First-principles data

Calculations on the O atom (of those within 4 Å) whose 1s level changes most at an O vacancy holding one H (charge -1; with two electrons trapped on metals) in a-GaZnO (Ga:Zn = 5:1) with HSE06 on r²SCAN geometries (remark: such values missed their lab check; a learned potential made the glass; some sites include a lasting rearrangement of the glass) yield a ⟨abs(C_Q)⟩ of ¹⁷O over 15 sites bonded to 3 Ga of 5.24 MHz.

Calculations on the O atom (of those within 4 Å) whose 1s level changes most at interstitial H (charge -1) in amorphous InGaZnO4 with LAK on r²SCAN geometries (remark: such values missed their lab check; a learned potential made the glass; some sites aren't minima in HSE06; some sites include a lasting rearrangement of the glass; most sites probably have a lower form) yield a mean magnitude of the ¹⁷O quadrupolar coupling constant C_Q over the 4 sites coordinated by 1 In and 2 Ga of 4.63 MHz and a mean ¹⁷O abs(C_Q), 5 sites bonded to 1 In, 1 Ga and 1 Zn of 4.15 MHz.

Calculations on the O atom (of those within 4 Å) whose 1s level changes most at interstitial H (charge -1) in a-InZnO (In:Zn = 1:3) with r²SCAN (remark: such values missed their lab check; a learned potential made the glass; some sites may ionize in a larger cell; some sites aren't minima in HSE06; some sites include a lasting rearrangement of the glass; most sites probably have a lower form) yield an average absolute ¹⁷O quadrupole coupling constant C_Q for 28 sites of 2.67 MHz, a minimum magnitude of the ¹⁷O quadrupolar coupling constant C_Q over 28 sites of 0.63 MHz, a greatest magnitude of C_Q = e²qQ/h for ¹⁷O among 28 sites of 4.95 MHz, a 1σ variation over 28 sites in the unsigned ¹⁷O NMR quadrupolar coupling C_Q of 1.16 MHz, a mean magnitude of the ¹⁷O quadrupolar coupling constant C_Q over the 7 sites coordinated by 2 In and 2 Zn of 1.93 MHz and a mean magnitude of the ¹⁷O quadrupolar coupling constant C_Q over the 13 sites coordinated by 1 In and 3 Zn of 2.73 MHz.

With HSE06 on r²SCAN geometries, we obtain for a hydroxyl's O at an O vacancy holding two H (charge +2) in a-In–Ga–Zn–O with cation ratio In:Ga:Zn = 4:1:1 (remark: such values missed their lab check; a learned potential made the glass; some sites aren't minima in HSE06; some sites include a lasting rearrangement of the glass) an average absolute ¹⁷O quadrupole coupling constant C_Q for 7 sites of 5.29 MHz, a minimum magnitude of the ¹⁷O quadrupolar coupling constant C_Q over 7 sites of 3.21 MHz, a greatest magnitude of C_Q = e²qQ/h for ¹⁷O among 7 sites of 6.11 MHz and a 1σ variation over 7 sites in the unsigned ¹⁷O NMR quadrupolar coupling C_Q of 1.01 MHz.